First-principles data

clean silicon (001) surface with a 2×1 reconstruction, reaction SiHCl(g) → SiHCl* (addition to dangling bonds; the Si atom bridges the two sites) at neighbouring atoms of two dimers in one row (bare Si and bare Si), surface cell area 2.36 nm²
functional: r²SCAN+rVV10
remark: a state with two lone dangling bonds may have a lower, spin-polarized form
product Si-Si bond distance (shorter of the two bonds formed): 2.39 Å
length of the longer of the two new Si–Si bonds in the product: 2.40 Å